r²SCAN gives Cd2SSe in Cm (Cm order with 50% unlike pairs) an energy relative to the Cm order with 44% unlike pairs of -1.014 meV/atom.